Simulation summary

Crystal & Theory & Remark & Result \\
\hline
InAs/InAs$_{0.375}$P$_{0.625}$ heterojunction on GaAs$_{0.375}$Sb$_{0.625}$(001) & HSE06 + spin-orbit coupling & - & electron barrier from the first layer into the second 0.296 eV; hole barrier from the first layer into the second 0.330 eV; theoretical first layer's gap 0.319 eV; theoretical second layer's gap 0.945 eV \\
PbSnO$_{3}$/Sr$_{0.5}$Ca$_{0.5}$Zr$_{0.5}$Sn$_{0.5}$O$_{3}$ heterojunction on PbSnO$_{3}$(001) & a dielectric-dependent hybrid + spin-orbit coupling & this method failed a lab check: barrier for electrons & electron barrier from the first layer into the second 2.263 eV \\
β-AlGaO$_{3}$/β-Al$_{0.5}$Ga$_{1.5}$O$_{3}$ heterojunction on β-Al$_{1.5}$In$_{0.25}$Ga$_{0.25}$O$_{3}$(010) & a dielectric-dependent hybrid + spin-orbit coupling & - & electron barrier from the first layer into the second -0.636 eV; theoretical first layer's gap 6.339 eV; theoretical second layer's gap 5.617 eV \\
Si$_{0.375}$Ge$_{0.625}$/Si$_{0.46875}$Ge$_{0.40625}$Sn$_{0.125}$ heterojunction on Ge(001) & HSE06 + spin-orbit coupling & - & electron barrier from the first layer into the second 0.086 eV; hole barrier from the first layer into the second -0.015 eV; theoretical first layer's gap 0.719 eV; theoretical second layer's gap 0.790 eV \\
ZnS$_{0.4375}$Se$_{0.5625}$/Al$_{0.25}$Ga$_{0.75}$As heterojunction on GaAs(110) & HSE06 + spin-orbit coupling & this method failed a lab check: barrier for electrons & electron barrier from the first layer into the second 0.186 eV \\
β-Al1.5In0.25Ga0.25O3/β-AlIn0.25Ga0.75O3 on β-Al1.5In0.25Ga0.25O3(001) & a dielectric-dependent hybrid + spin-orbit coupling & - & electron barrier from the first layer into the second -0.359 eV; theoretical first layer's gap 6.341 eV; theoretical second layer's gap 5.827 eV \\
Si0.5625Ge0.4375/Si0.15625Ge0.84375 on Ge(001) & HSE06 + spin-orbit coupling & - & electron barrier from the first layer into the second 0.424 eV; hole barrier from the first layer into the second -0.220 eV; theoretical first layer's gap 0.640 eV; theoretical second layer's gap 0.844 eV \\
In$_{0.125}$Al$_{0.625}$Ga$_{0.25}$As/GaAs heterojunction on GaAs(110) & HSE06 + spin-orbit coupling & - & electron barrier from the first layer into the second -0.223 eV; hole barrier from the first layer into the second -0.273 eV; theoretical first layer's gap 1.800 eV; theoretical second layer's gap 1.304 eV \\
GaSb/GaP$_{0.125}$Sb$_{0.875}$ heterojunction on InAs(001) & HSE06 + spin-orbit coupling & - & electron barrier from the first layer into the second -0.103 eV; hole barrier from the first layer into the second 0.036 eV; theoretical first layer's gap 0.610 eV; theoretical second layer's gap 0.543 eV \\
LaScO$_{3}$/La$_{0.5}$Bi$_{0.5}$LuO$_{3}$ heterojunction on LaScO$_{3}$(001) & a dielectric-dependent hybrid + spin-orbit coupling & this method failed a lab check: barrier for electrons & electron barrier from the first layer into the second -1.350 eV \\
GaAs/In$_{0.3125}$Ga$_{0.6875}$As$_{0.1875}$P$_{0.8125}$ heterojunction on GaAs(001) & HSE06 + spin-orbit coupling & - & electron barrier from the first layer into the second 0.172 eV; hole barrier from the first layer into the second 0.315 eV; theoretical first layer's gap 1.304 eV; theoretical second layer's gap 1.790 eV \\
β-Al$_{1.25}$In$_{0.5}$Ga$_{0.25}$O$_{3}$/β-Al$_{1.5}$In$_{0.25}$Ga$_{0.25}$O$_{3}$ heterojunction on β-Al$_{1.5}$In$_{0.25}$Ga$_{0.25}$O$_{3}$(010) & a dielectric-dependent hybrid + spin-orbit coupling & - & electron barrier from the first layer into the second 0.670 eV; theoretical first layer's gap 5.675 eV; theoretical second layer's gap 6.358 eV \\
AgTaO$_{3}$/Ba$_{0.5}$Sr$_{0.5}$GeO$_{3}$ heterojunction on AgTa$_{0.25}$Sb$_{0.75}$O$_{3}$(001) & a dielectric-dependent hybrid + spin-orbit coupling & this method failed a lab check: barrier for electrons & electron barrier from the first layer into the second -2.165 eV \\
In0.4375Ga0.5625P/Al0.3125Ga0.6875As on GaAs(001) & HSE06 + spin-orbit coupling & - & electron barrier from the first layer into the second 0.065 eV; hole barrier from the first layer into the second -0.302 eV; theoretical first layer's gap 1.955 eV; theoretical second layer's gap 1.718 eV \\
LaScO$_{3}$/BiLu$_{0.75}$Y$_{0.25}$O$_{3}$ heterojunction on LaScO$_{3}$(001) & a dielectric-dependent hybrid + spin-orbit coupling & this method failed a lab check: barrier for electrons & electron barrier from the first layer into the second -1.536 eV \\
SrZrO$_{3}$/CaZr$_{0.5}$Sn$_{0.5}$O$_{3}$ heterojunction on KTaO$_{3}$(001) & a dielectric-dependent hybrid + spin-orbit coupling & this method failed a lab check: barrier for electrons & electron barrier from the first layer into the second 0.595 eV \\
In$_{0.625}$Al$_{0.375}$Sb/In$_{0.4375}$Al$_{0.5625}$Sb heterojunction on In$_{0.625}$Al$_{0.375}$Sb(001) & HSE06 + spin-orbit coupling & - & electron barrier from the first layer into the second 0.197 eV; hole barrier from the first layer into the second 0.049 eV; theoretical first layer's gap 0.759 eV; theoretical second layer's gap 1.005 eV \\
Al$_{0.4375}$Ga$_{0.5625}$Sb/In$_{0.9375}$Ga$_{0.0625}$As heterojunction on GaSb(001) & HSE06 + spin-orbit coupling & - & electron barrier from the first layer into the second -1.260 eV; hole barrier from the first layer into the second 0.381 eV; theoretical first layer's gap 1.120 eV; theoretical second layer's gap 0.241 eV \\
Zn$_{0.25}$Mg$_{0.75}$Se/Hg$_{0.5}$Zn$_{0.5}$Se heterojunction on InP(001) & HSE06 + spin-orbit coupling & - & electron barrier from the first layer into the second -1.387 eV; hole barrier from the first layer into the second -0.876 eV; theoretical first layer's gap 3.108 eV; theoretical second layer's gap 0.845 eV \\
Cd$_{0.3125}$Mg$_{0.6875}$Se/Hg$_{0.375}$Zn$_{0.625}$Se heterojunction on InP(001) & HSE06 + spin-orbit coupling & - & electron barrier from the first layer into the second -0.871 eV; hole barrier from the first layer into the second -0.729 eV; theoretical first layer's gap 2.694 eV; theoretical second layer's gap 1.094 eV \\
AlAs$_{0.625}$Sb$_{0.375}$/In$_{0.3125}$Al$_{0.6875}$As$_{0.9375}$Sb$_{0.0625}$ heterojunction on InP(001) & HSE06 + spin-orbit coupling & - & electron barrier from the first layer into the second -0.102 eV; hole barrier from the first layer into the second 0.163 eV; theoretical first layer's gap 1.523 eV; theoretical second layer's gap 1.584 eV \\
In$_{0.6875}$Ga$_{0.3125}$As$_{0.8125}$P$_{0.1875}$/InP heterojunction on InP(001) & HSE06 + spin-orbit coupling & - & electron barrier from the first layer into the second 0.322 eV; hole barrier from the first layer into the second 0.402 eV; theoretical first layer's gap 0.660 eV; theoretical second layer's gap 1.384 eV \\
In0.25Ga0.75As0.0625Sb0.9375/Al0.375Ga0.625As0.1875Sb0.8125 on Al0.1875Ga0.8125Sb(001) & HSE06 + spin-orbit coupling & - & electron barrier from the first layer into the second 0.310 eV; hole barrier from the first layer into the second 0.256 eV; theoretical first layer's gap 0.340 eV; theoretical second layer's gap 0.906 eV \\
β-In$_{0.25}$Ga$_{1.75}$O$_{3}$/β-AlIn$_{0.5}$Ga$_{0.5}$O$_{3}$ heterojunction on β-Ga$_{2}$O$_{3}$(001) & a dielectric-dependent hybrid + spin-orbit coupling & - & electron barrier from the first layer into the second 0.285 eV; theoretical first layer's gap 4.863 eV; theoretical second layer's gap 5.142 eV \\
PbHfO$_{3}$/Ba$_{0.5}$Pb$_{0.5}$SnO$_{3}$ heterojunction on SrZr$_{0.5}$Sn$_{0.5}$O$_{3}$(001) & a dielectric-dependent hybrid + spin-orbit coupling & this method failed a lab check: barrier for electrons & electron barrier from the first layer into the second -1.313 eV \\
In$_{0.5}$Al$_{0.5}$As/InAs$_{0.1875}$P$_{0.8125}$ heterojunction on InP(001) & HSE06 + spin-orbit coupling & - & electron barrier from the first layer into the second -0.318 eV; hole barrier from the first layer into the second 0.056 eV; theoretical first layer's gap 1.429 eV; theoretical second layer's gap 1.166 eV \\
Zn$_{0.6875}$Cd$_{0.3125}$S/GaAs$_{0.9375}$P$_{0.0625}$ heterojunction on MgS(110) & HSE06 + spin-orbit coupling & this method failed a lab check: barrier for electrons & electron barrier from the first layer into the second 0.228 eV \\
Al0.4375Ga0.5625As/In0.75Al0.25P on GaAs(001) & HSE06 + spin-orbit coupling & - & electron barrier from the first layer into the second -0.187 eV; hole barrier from the first layer into the second 0.274 eV; theoretical first layer's gap 1.916 eV; theoretical second layer's gap 2.002 eV \\
Si0.875Sn0.125/Si0.125Ge0.875 on Si0.25Ge0.75(001) & HSE06 + spin-orbit coupling & - & electron barrier from the first layer into the second 0.470 eV; hole barrier from the first layer into the second -0.382 eV; theoretical first layer's gap 0.768 eV; theoretical second layer's gap 0.856 eV \\
β-Al0.5Ga1.5O3/β-Al0.75In0.25GaO3 on β-Al0.5Ga1.5O3(−201) & a dielectric-dependent hybrid + spin-orbit coupling & - & electron barrier from the first layer into the second 0.157 eV; theoretical first layer's gap 5.554 eV; theoretical second layer's gap 5.602 eV \\
MgS0.5Te0.5/Al0.4375Ga0.5625Sb on InAs(110) & HSE06 + spin-orbit coupling & this method failed a lab check: barrier for electrons & electron barrier from the first layer into the second -0.040 eV \\
In$_{0.5}$Al$_{0.5}$As$_{0.9375}$P$_{0.0625}$/InAs$_{0.3125}$P$_{0.6875}$ heterojunction on InP(001) & HSE06 + spin-orbit coupling & - & electron barrier from the first layer into the second -0.405 eV; hole barrier from the first layer into the second -0.045 eV; theoretical first layer's gap 1.471 eV; theoretical second layer's gap 1.020 eV \\